At the r2SCAN meta-GGA level, Mg2Ge2BiSb3 in C2 shows a calculated minimum direct band gap of 0.370 eV. At the HISS level, Zn3Hg2STe4 in R3m shows a calculated minimum direct band gap of 0.920 eV and a hole effective mass m_h* harmonically averaged over directions of 0.207 m₀. According to HSE12, MgZn4S3Se2 in R3m has a calculated minimum direct band gap of 2.894 eV and a hole effective mass m_h* harmonically averaged over directions of 0.433 m₀. At the GW (G0W0@PBEsol) level, C2H8ClNOPb in P-1 shows a calculated minimum direct band gap of 4.329 eV. According to MVS, C10H2Cl2O2S2 in P21/c (at 6 GPa) has a calculated minimum direct band gap of 0.441 eV. At the vdW-DF-cx level, KGaPbS4 in I-4 shows a calculated minimum direct band gap of 1.727 eV. According to HSE06 hybrid DFT, Lu2Zr2S7 in Fd-3m has a calculated minimum direct band gap of 1.350 eV. At the PBEsol+U level, CaMn2O5 in Pmmn (+3% uniaxial strain along [001]) shows a calculated minimum direct band gap of 0.636 eV. At the AM05 level, Sr2AgAuO4 in C2/m shows a calculated minimum direct band gap of 1.528 eV. At the HISS+SOC level, C4H5IN2O in P-1 (biaxially strained by -1.5% in the (010) plane) shows a calculated minimum direct band gap of 5.434 eV. At the HSE06@PBE level, MgSn5O6 (magnesium tin oxide) in P4mm (biaxially strained by +2% in the (001) plane) shows a calculated minimum direct band gap of 2.087 eV. According to mBJ, Mg3Zn4S5Se2 in R3m has a calculated minimum direct band gap of 3.423 eV. At the r2SCAN meta-GGA level, Ti4Co3IrP4 (titanium cobalt iridium phosphide) in P-43m shows a calculated minimum direct band gap of 1.197 eV. According to HSE06 hybrid DFT, Na2CN2 in C2/m (biaxially strained by +1% in the (001) plane) (remark: doubtful: the differences between the cells may be largely numerical noise or rounding) has a calculated minimum direct band gap of 4.434 eV. At the HSE06 hybrid DFT level, Zn2SeO in P-4m2 shows a calculated minimum direct band gap of 1.482 eV. According to optB88-vdW, SnZn4Se5 in I-4m2 has a calculated minimum direct band gap of 1.058 eV. According to HSE12, NaScTe2 in R-3m has a calculated minimum direct band gap of 2.470 eV and a hole effective mass m_h* harmonically averaged over directions of 0.295 m₀. According to SCAN, ordered Cs0.75K0.25F in R3m has a calculated minimum direct band gap of 5.703 eV. At the DD-PBE0 level, Ba3Ca2Nb4O15 in P3m1 shows a calculated minimum direct band gap of 4.426 eV. According to DFT-LDA, C4H20Cl6Ir2O6 in P-1 (biaxially strained by +1.6% in the (001) plane) has a calculated minimum direct band gap of 1.938 eV. According to HSE06 hybrid DFT, KIrO2 (potassium iridium oxide) in P-3m1 has a calculated minimum direct band gap of 3.612 eV, a G_Hill of 55.64 GPa, a modulus of elasticity (Hill average) of 145.5 GPa, a C11 of 269.4 GPa, a C12 of 96.09 GPa and a C13 of 40.99 GPa. At the M08-SO level, C24H20ClNO2Te2 in P-1 shows a calculated minimum direct band gap of 3.311 eV. According to DD-RSH-CAM, C20H8N2S4 in P21/c (at 2 GPa) has a calculated minimum direct band gap of 3.377 eV. At the TPSSh level, AlB3N4 in Amm2 shows a calculated minimum direct band gap of 6.476 eV.